formula, system, theory, remark, total spin population on the O atoms [electrons], total spin population on the Y atoms [electrons]
cubic yttrium oxide, "Y vacancy, charge +2, spin 3/2, on the Y site with 6 O at a mean 2.28 Å, about C2 symmetry", DFT-HSE06, the state is in doubt; the ground state is unsure, 3.03, -0.03